We ran LAK on r2SCAN geometries on an O atom (bonded to 1 In and 2 Zn; to 1 In, 1 Ga and 2 Zn without the defect; 2.89 Å from the defect) at an O vacancy holding one H (charge +1; as H on metal; the missing O was bonded to 1 In, 2 Ga and 1 Zn; nearest metals Ga at 2.0 Å, Ga at 2.0 Å, Zn at 2.1 Å, In at 2.4 Å and Zn at 3.7 Å) in low-density amorphous structure of InGaZnO4 at 5.24 grams per cubic centimetre (remark: such values missed their lab check; a learned potential made the glass; the structure isn't a minimum in HSE06) and found that its C_Q (e²qQ/h) of ¹⁷O is 2.79 MHz.
When an O atom (bonded to 3 Ga; 2.91 Å from the defect) at an O vacancy (charge +2; the missing O was bonded to 3 Ga; nearest metals Ga at 2.3 Å, Ga at 2.6 Å, Ga at 2.8 Å, Ga at 2.8 Å and Zn at 2.9 Å) in In-Ga-Zn oxide (amorphous, 1:3:2 metal atomic ratio) is calculated with HSE06 on r2SCAN geometries (remark: such values missed their lab check; a learned potential made the glass), the C_Q (e²qQ/h) of ¹⁷O is 7.08 MHz.
We ran HSE06 on r2SCAN geometries on an O atom (bonded to 2 In, 1 Ga and 1 Zn; 3.53 Å from the defect) at an O vacancy holding one H (charge -1; as H on metal; the missing O was bonded to 2 In and 2 Zn; nearest metals In at 1.7 Å, Zn at 1.9 Å, Zn at 2.0 Å, Zn at 2.6 Å and Zn at 3.3 Å) in In-Ga-Zn oxide (amorphous, 1:1:2 metal atomic ratio) (remark: such values missed their lab check; a learned potential made the glass; it may ionize in a larger cell; metals trap two of the electrons, and in HSE06 such forms are almost never as stable as charge +1; includes a lasting rearrangement of the glass) and found that its C_Q (e²qQ/h) of ¹⁷O is -3.98 MHz.
When an O atom (bonded to 3 In; 3.18 Å from the defect) at an O vacancy holding one H (charge +1; as H on metal; the missing O was bonded to 4 In; nearest metals In at 1.9 Å, In at 2.2 Å, In at 2.3 Å, In at 2.5 Å and In at 3.7 Å) in In2O3 in the amorphous phase is calculated with HSE06 on r2SCAN geometries (remark: such values missed their lab check; a learned potential made the glass), the C_Q (e²qQ/h) of ¹⁷O is 5.31 MHz.
When an O atom (bonded to 4 In; 3.10 Å from the defect) at an O vacancy holding one H (charge -1; as H on metal; the missing O was bonded to 3 In and 1 Zn; nearest metals In at 1.7 Å, In at 2.1 Å, In at 2.5 Å, In at 2.7 Å and Zn at 3.7 Å) in In-Ga-Zn oxide (amorphous, 3:1:2 metal atomic ratio) is calculated with HSE06 on r2SCAN geometries (remark: such values missed their lab check; a learned potential made the glass; it may ionize in a larger cell; metals trap two of the electrons, and in HSE06 such forms are almost never as stable as charge +1), the C_Q (e²qQ/h) of ¹⁷O is -1.61 MHz.
When an O atom (bonded to 3 In; 3.46 Å from the defect) at interstitial H (charge +1; as a hydroxyl; nearest metals In at 2.5 Å, In at 2.6 Å, In at 2.7 Å, In at 2.9 Å and In at 3.0 Å) in a-In-Zn-O (cation ratio In:Zn = 5:1) is calculated with HSE06 on r2SCAN geometries (remark: such values missed their lab check; a learned potential made the glass), the C_Q (e²qQ/h) of ¹⁷O is 5.05 MHz.
We ran r²SCAN on an O atom (bonded to 3 Ga; to 4 Ga without the defect; 3.12 Å from the defect) at an O vacancy (charge +2; the missing O was bonded to 1 In and 3 Ga; nearest metals In at 2.0 Å, Ga at 2.2 Å, Ga at 2.4 Å, Ga at 2.8 Å and Ga at 3.3 Å) in amorphous In-Ga oxide (In:Ga = 1:5) (remark: such values missed their lab check; a learned potential made the glass; includes a lasting rearrangement of the glass; the sign means little, as η is near 1) and found that its C_Q (e²qQ/h) of ¹⁷O is -4.24 MHz and its quadrupolar asymmetry is 0.92.
We ran HSE06 on r2SCAN geometries on an O atom (bonded to 3 In and 1 Zn; 3.51 Å from the defect) at interstitial H (charge -1; as a hydroxyl; nearest metals Zn at 2.3 Å, In at 2.5 Å, In at 2.6 Å, In at 2.8 Å and In at 2.8 Å) in a-In-Zn-O (cation ratio In:Zn = 1:1) (remark: such values missed their lab check; a learned potential made the glass; metals trap two of the electrons, and in HSE06 such forms are almost never as stable as charge +1; includes a lasting rearrangement of the glass) and found that its C_Q (e²qQ/h) of ¹⁷O is 2.13 MHz.